Computed values

Mo1 Nb1 S6 W1 (Cm) / PBE+D3(BJ) / average volume per atom 17.5 Å³ per atom